Computed values

| Compound | Symmetry | Case | Method | Remark | Surface formation energy [J m⁻²] |
|---|---|---|---|---|---|
| Nb2CN | Cmc2_1 | (110) facet, 8.2 Å film | r²SCAN+SOC | doubtful: it includes the strain energy of another functional's geometry | 2.7 |